First-principles data

| compound | space group | method | mean atomic volume [Å³/atom] |
|---|---|---|---|
| PtPd | I4₁/amd | TM | 14.8 |